{"compound": "PdNiF2", "space_group": "R-3m", "method": "DFT (PBEsol)", "ΔEf [eV per atom]": -0.73}
{"compound": "CdZn3STe3", "space_group": "Amm2", "method": "DFT (PBEsol)", "ΔEf [eV per atom]": -0.46}
{"compound": "Ag2Zn2TeO6", "space_group": "C2/m", "method": "HSE06 hybrid DFT", "ΔEf [eV per atom]": -0.95}
{"compound": "Ni7Al3", "space_group": "C2/m", "method": "HSE06 hybrid DFT", "remark": "doubtful: it includes the strain energy of another functional's geometry", "ΔEf [eV per atom]": -0.46}
{"compound": "ZrFeNiSi2", "space_group": "I-4m2", "method": "DFT-LDA", "remark": "doubtful: it includes the strain energy of another functional's geometry", "ΔEf [eV per atom]": -0.85}
{"compound": "CdSr4O5", "space_group": "C2/m", "method": "MS0", "remark": "doubtful: it includes the strain energy of another functional's geometry", "ΔEf [eV per atom]": -2.53}
{"compound": "AuSn2Bi", "space_group": "R-3m", "method": "r2SCAN meta-GGA", "ΔEf [eV per atom]": 0.01}
{"compound": "Li2BrI", "space_group": "Cm", "method": "r2SCAN meta-GGA", "ΔEf [eV per atom]": -1.66}
{"compound": "AlSb", "space_group": "P42/mnm", "experimental value": "AlSb (zincblende, F-43m): formation enthalpy -50.2 kJ/mol (300 K)", "method": "optPBE-vdW", "remark": "doubtful: it includes the strain energy of another functional's geometry", "ΔEf [eV per atom]": -0.15}
{"compound": "CoCr2Te4", "space_group": "C2/m", "method": "MACE-MPA-0 (machine-learned potential)", "ΔEf [eV per atom]": -0.16}
{"compound": "rhombohedral lanthanum gallium oxide", "space_group": "R-3c", "method": "SevenNet-0 (machine-learned potential)", "ΔEf [eV per atom]": -2.71}
{"compound": "Ac4Cu4O4SeS3", "space_group": "I4mm", "method": "MACE-MPA-0 (machine-learned potential)", "ΔEf [eV per atom]": -2.08}
{"compound": "TiTaSn", "space_group": "I4/mmm", "method": "PET-OMAD-S (machine-learned potential)", "ΔEf [eV per atom]": -0.26}
{"compound": "Hf2Ti2P5", "space_group": "C2/m", "method": "MS-B86bl", "ΔEf [eV per atom]": -0.96}
{"compound": "SbVS4", "space_group": "C2/m", "system": "2D form, 1 layer thick", "method": "PET-OMat-S (machine-learned potential)", "remark": "doubtful: it includes the strain energy of another functional's geometry", "ΔEf [eV per atom]": -0.47}
{"compound": "SrRuPb2O6", "space_group": "P2_1/c", "method": "r2SCAN meta-GGA", "ΔEf [eV per atom]": -1.60}
{"compound": "CaAgCuSi2", "space_group": "I-4m2", "method": "SCAN+rVV10", "remark": "doubtful: it includes the strain energy of another functional's geometry", "ΔEf [eV per atom]": -0.34}
{"compound": "Pb3Sn2Se2Te3", "space_group": "R3m", "method": "DFT (PBEsol)", "ΔEf [eV per atom]": -0.40}
{"compound": "BaIrIn2", "space_group": "R3m", "method": "HSE06 hybrid DFT", "remark": "doubtful: it includes the strain energy of another functional's geometry", "ΔEf [eV per atom]": -0.37}
{"compound": "Ga2AlAs3", "space_group": "C2", "method": "PET-OMAD-S+D3(BJ) (machine-learned potential)", "ΔEf [eV per atom]": -0.29}
{"compound": "Ti2Cr2C3N", "space_group": "R-3m", "method": "r2SCAN-L", "remark": "doubtful: it includes the strain energy of another functional's geometry", "ΔEf [eV per atom]": -0.67}
{"compound": "Zr2V2MoIr", "space_group": "Cmcm", "method": "PET-OMAD-S (machine-learned potential)", "ΔEf [eV per atom]": -0.40}
{"compound": "HfTaN2", "space_group": "P-3m1", "method": "DFT (PBEsol)", "ΔEf [eV per atom]": -1.26}
{"compound": "Ge4S2SeTe", "space_group": "P2_1/m", "method": "DFT (PBEsol)", "ΔEf [eV per atom]": -0.20}